Calculated properties

amorphous Ta₂O₅ with 4.7×10¹⁴ OH/cm², reaction O-H* + HfCp(OMe)3 → O-Hf(OMe)3* + CpH (HfCp(OMe)3 = (cyclopentadienyl)trimethoxohafnium), slab cell with a surface area of 1.27 nm²
functional: optB88-vdW//r2SCAN+rVV10
remark: not checked against measurements; one patch of a glass that a learned potential made; the slab has a lower form
reaction energy (from the separated reactants to the adsorbed products): -1.89 eV
reaction energy (from the separated reactants to the separated products): -1.39 eV
desorption energy of the gaseous product: 0.51 eV

bare (111) face of copper, reaction MoCp2H2 → C10H11Mo* + H* (by C-H scission; MoCp2H2 = bis(cyclopentadienyl)dihydridomolybdenum), A = 0.88 nm², P = 10 Pa
functional: transition-state theory on r2SCAN+rVV10
remark: this method missed its lab check on sticking probabilities; assumes that the H is carried off; with estimated vibrations
log10 of the net rate per site in s⁻¹, ignoring competing reactions (150 °C): 4.2
log10 of the net rate per site in s⁻¹, ignoring competing reactions (250 °C): 4.2
log10 of the net rate per site in s⁻¹, ignoring competing reactions (350 °C): 4.1
log10 of the net rate per site in s⁻¹, ignoring competing reactions (450 °C): 4.1

surface reaction CCHCHCHCHC_ads → CCHCHCCHC_ads + H_ads on single-crystal Rh(111)
functional: rev-vdW-DF2
remark: not checked against measurements
reaction energy (each species adsorbed separately): 0.15 eV

gaseous As(OEt), name: ethoxoarsenic
functional: ωB97M-V//ωB97X-D3(BJ)
ground-state spin multiplicity: 3

CaCu₅ (P6/mmm, #191)
functional: RPBE
lattice constant a: 5.184 Å
lattice constant c: 4.1117 Å
measured: a = 5.092, c = 4.086 Å (D2d)

amorphous InGaZnO4 with 6.9 OH per nm², Cl atom (in Cl5Si2; bonded to Si; one of 5 alike) of reacted Si2Cl6 (split into Cl5Si2 (on O) and Cl (on Ga)), coverage 0.86 per nm²
functional: r2SCAN+rVV10
remark: one small patch, and a learned potential made the glass; the surface is metastable, as it has a lower form; other products may be lower
bond length Cl-Si: 2.04 Å
height above the adsorbate-free surface's top heavy atom: 3.4 Å

elementary step H₂* + Br* → HBr* + H* on Al₃Sc(111) with mixed Al/Sc termination
functional: rev-vdW-DF2
remark: this method missed its lab check
activation barrier from the separately adsorbed reactants: 1.40 eV

the gas-phase dissociative ionization e⁻ + BCl2(NEtMe) → BCl(NEtMe)⁺ + Cl + 2 e⁻
functional: PBE0-D3(BJ)//ωB97X-D3(BJ)
remark: not checked against measurements
thermochemical threshold energy at 0 K: 11.40 eV

the gas-phase dissociative ionization e⁻ + Ir(thd)(CO) → Ir(thd)⁺ + CO + 2 e⁻, thd: 2,2,6,6-tetramethyl-3,5-heptanedionato
functional: r2SCAN-D4//ωB97X-D3(BJ)
remark: not checked against measurements
thermochemical threshold energy at 0 K: 10.11 eV

H-ended Si(111), one H bonded to each top-layer Si atom, reaction Si-H* + Hf(NEtMe)4 → Si-Hf(NEtMe)3* + HNEtMe (ligand exchange on a hydrogen-ended surface), lateral cell area of 1.15 nm²
functional: RPBE//r2SCAN+rVV10
remark: not checked against measurements; crowded by its periodic images
activation barrier (from the adsorbed state): 0.97 eV
transition-state energy (relative to the separated reactants): 1.57 eV
reverse barrier (from the adsorbed products): -0.14 eV

wurtzite-structure AlN, σ = 0
functional: HSE06
remark: this method missed its lab check
calculated band gap: 5.62 eV

indium zinc oxide (amorphous, 1 In per 3 Zn), O atom (neighbours Zn at 1.94 Å (which has 3 O), Zn at 1.94 Å (4 O), Zn at 2.01 Å (5 O), Zn at 2.18 Å (5 O); 2.71 Å from the defect) at an O vacancy holding two H (charge +1; as two H on metals; the missing O was bonded to 1 In and 3 Zn; nearest metals Zn at 1.9 Å, Zn at 2.1 Å, Zn at 2.2 Å, In at 2.4 Å and Zn at 3.0 Å)
functional: LAK on r2SCAN geometries
remark: a learned potential made the glass; the structure isn't a minimum in HSE06; this form is never the stable one in HSE06
net s spin on the atom (in its PAW sphere): 0.001 electrons
net p spin on the atom (in its PAW sphere): 0.065 electrons

atomic O adsorbed on Si-terminated tetragonal MoSi2(112) precovered with 14.5 O per nm², lateral cell area: 1.24 nm²
functional: RPBE//rev-vdW-DF2
remark: the same calculation in rev-vdW-DF2 missed its lab check on clean surfaces; the surface itself rearranges; the layer has a lower arrangement that the search missed; may include a further rebuilding of the surface
formation energy (against H2O(g) and H2(g)): -0.38 eV
change in adsorption energy from the clean surface (positive if weaker): 0.09 eV

an intermediate of the gas-phase ligand exchange Hf(CH3O)4 + BH3 → HfH(CH3O)3 + BH2OCH3, singlet, with both the old and the new bonds
functional: PW6B95-D3(BJ)//ωB97X-D3(BJ)
remark: not checked against measurements
enthalpy at 298 K relative to the separated reactants: -136.9 kJ/mol

Mo(CO)6 adsorbed on TiN(111), with a full layer of O in the places of the next N, and H on one O in three, coverage 1.08 per nm², intact
functional: rev-vdW-DF2
remark: not checked against measurements; an idealized termination
adsorption energy (negative if bound): -0.45 eV

baddeleyite-type HfO₂, Ni_Hf defect, charge 0, spin 1, about C1 symmetry, nucleus: Hf with 7 O at 2.03 to 2.21 Å, 4.11 Å from the atom with the most spin
functional: HSE06
remark: hardly checked against measurements for such a metal; the ground state is unsure; the isotropic part lacks core polarization
isotropic ¹⁷⁷Hf hyperfine coupling a: -8.04 MHz
axial ¹⁷⁷Hf hyperfine coupling b (A∥ = a + 2b): -0.25 MHz

TiF on the Si-terminated (111) surface of C54-phase TiSi₂
functional: r2SCAN+rVV10//rev-vdW-DF2
remark: the same calculation in rev-vdW-DF2 missed its lab check
formation energy (against Ti(s), HF(g) and H2(g)): -2.52 eV

CoAl (Pm-3m, #221), unsupported 1.22-nm-thick nanosheet with (111) faces, made, 15 atomic planes thick, aluminum outermost on each side
functional: PBEsol
density of states at the Fermi level: 0.416 states/(eV atom)

Mo (Im-3m, #229), H_i-N_i defect pair, 108-site supercell, pair separation 3.89 Å, 1 common host neighbor, H coordinated by 4 Mo and N by 6 Mo
functional: RPBE on rescaled r2SCAN geometries
remark: not checked against measurements; the interaction reaches far, so further shells and periodic images may matter
binding energy (positive if they attract): 0.091 eV

alpha-quartz SiO₂, C_O–Cuᵢ center, q = -1, point group C1
functional: r2SCAN
mean distance from C to 3 Si neighbours (for the defect's C): 1.746 Å
net spin moment: 0 μB

B2 MgAu (Pm-3m, #221)
functional: RPBE + Boltzmann transport with electron-phonon scattering
remark: the same calculation in r2SCAN missed its lab check
phonon-limited resistivity at 295 K: 6.10 μΩ cm
electron mean free path at 295 K, as ρλ over the phonon-limited resistivity: 14.9 nm

bare (0001) face of ruthenium, reaction [C4H9S]* + HfCp2Cl2 → Cl* + [C4H9S]Hf(C5H5)2Cl (HfCp2Cl2 = dichlorobis(cyclopentadienyl)hafnium) at a full inhibitor layer of butanethiol (bound by BuSH → C4H9S* + ½ H2; 5.7 per nm²), less one molecule per cell,, slab cell with a surface area of 1.57 nm²
functional: optB88-vdW//r2SCAN+rVV10
remark: not checked against measurements
reaction energy (from the separated reactants to the separated products): 1.17 eV

N₂H₄* → 2 NH₂* on W(110)
functional: r2SCAN+rVV10//rev-vdW-DF2
remark: the same calculation in rev-vdW-DF2 missed its lab check
activation barrier from the adsorbed reactant: 0.36 eV
energy of the transition state relative to the gas-phase reactant: -1.68 eV

fluorinated bixbyite In₂O₃(111), F areal density 3.4 × 10¹⁴ cm⁻², reaction In(hfac)2* + F* + Hhfac(g) → In(hfac)3* + HF(g) at a top In atom (originally bonded to 3 O and 3 F), A = 1.78 nm² per surface cell
functional: ωB97M-V//r2SCAN+rVV10
remark: not checked against measurements; a state may be metastable
reaction energy of the ligand's uptake: 1.05 eV

an O vacancy near the interface of amorphous Al2O3 on bixbyite In2O3(001), 1.9 Å into the amorphous Al2O3 from interface 1
functional: HISS
remark: one site in one model; one charge is only metastable; includes a wider rearrangement of the stack; a lower structure may be missing; the same calculation in HSE06 missed its lab check
transition level above valence band of bixbyite In2O3 (+2/0): 5.11 eV

CaAuGa (Pnma, #62), at the r2SCAN equilibrium geometry, lattice constants ordered b < a < c
functional: r2SCAN + spin-orbit coupling + Boltzmann transport with a constant relaxation time
remark: the same calculation in r2SCAN missed its lab check on Hall coefficients for a constant mean free path; the mean Hall coefficient's sign depends on the scattering that is assumed
ordinary weak-field Hall coefficient at 295 K (negative if electron-like) (field along a): 4.58 ×10⁻¹⁰ m³/C
ordinary weak-field Hall coefficient at 295 K (negative if electron-like) (field along b): -3.50 ×10⁻¹⁰ m³/C
ordinary weak-field Hall coefficient at 295 K (negative if electron-like) (field along c): 0.119 ×10⁻¹⁰ m³/C
ordinary weak-field Hall coefficient at 295 K (negative if electron-like) (averaged over directions): 0.400 ×10⁻¹⁰ m³/C

Σ99 (557)[1-10] symmetric tilt grain boundary in diamond-cubic C
functional: PBEsol
remark: not checked against measurements; a lower structure may exist
work of separation: 7.43 J/m²

the gas-phase ligand exchange Ru(C2H5)Cp(CO)2 + SiCl4 → RuCpCl(CO)2 + SiCl3CH2CH3
functional: transition-state theory with Eckart tunneling on r2SCAN-D4//ωB97X-D3(BJ)
remark: not checked against measurements; part of the path wasn't followed, so the barrier may be higher
log10 of the rate constant in cm³ molecule⁻¹ s⁻¹ (100 °C, high-pressure limit): -36.7
log10 of the rate constant in cm³ molecule⁻¹ s⁻¹ (200 °C, high-pressure limit): -32.2
log10 of the rate constant in cm³ molecule⁻¹ s⁻¹ (300 °C, high-pressure limit): -29.3
log10 of the rate constant in cm³ molecule⁻¹ s⁻¹ (400 °C, high-pressure limit): -27.2

amorphous phosphosilicate with a 1:8 phosphorus-to-silicon atom ratio (represented by Si₃₂P₄O₇₄), reaction P-O + H2O → P-OH + H-O of one molecule with one P-O bond, single representative site, bond length 1.54 Å, bond angle 157° at the leaving O, nearest neighbors 4 O for the attacked P and 1 P and 1 Si for the leaving O
functional: r2SCAN on r2SCAN+rVV10 geometries
remark: not checked against measurements; the glass is a bond-switching model; other bonds change too
energy of the molecule beside the bond before it reacts (relative to the free gas and the empty glass): 0.44 eV

As DB (AsGaIn back-bonded) near Al₂O₃/In₀.₅Ga₀.₅As(001) with As termination, 1.3 Å into the In0.5Ga0.5As from interface 1, the upper As-terminated (001) face of In0.5Ga0.5As against Al2O3, total charge 0, reaction: As-H + HF → As-F + H2
functional: r2SCAN
remark: one path at one site in one model; an end point may not be fully relaxed; the path dips below its start; not checked against measurements
energy of the initial state relative to the neutral passivated site alone and HF in the gas: -0.12 eV

HfZrO₄ (Pc, #7), Co_Hf defect, total spin moment of 2 μB in the +1 charge state and 3 μB in the 0 charge state, with a metastable structure in the 0 charge state
functional: r2SCAN
remark: the same atoms are lower as another defect; a lower electronic state was found; such values missed their lab check
effective phonon energy (charge +1, along the +1/0 configuration coordinate): 32 meV
relaxation energy (charge 0, from the geometry of charge +1): 1.09 eV
Huang Rhys factor (charge 0, from the geometry of charge +1): 35
effective phonon energy (charge 0, along the +1/0 configuration coordinate): 26 meV
emission width at 0 K (electron capture at charge +1): 0.50 eV

gaseous CHClI2⁻, doublet, in loosely held pieces, anion of: chlorodiiodomethane
functional: ωB97X-D3(BJ)
zero-point energy: 0.415 eV
lowest harmonic wavenumber: 17 cm-1
highest harmonic wavenumber: 3062 cm-1